First-principles data

rhombohedral BiAsTeSe2 (space group R3m, rhombohedral) was studied in r2SCAN+rVV10, where its volume equals 28 Å³/atom.